When trigonal MnVP2 (No. 164) is calculated with PET-OMat-S (machine-learned potential) (remark: without LO-TO splitting), the highest-frequency Γ mode without LO–TO splitting is 383 cm⁻¹. When tetragonal Al4SbAs2P (No. 111) is calculated with GFN1-xTB (tight binding), the V/N is 22.4 Å3/atom. When tetragonal BaCdBiF (No. 129) (uniaxially strained by +1% along [001]) is calculated with PET-MAD-S 1.6 (machine-learned potential), the V/N is 27.1 Å3/atom. When trigonal CoPdNi (No. 156) is calculated with PW91, the total magnetic moment per atom is 0.93 Bohr magnetons per atom.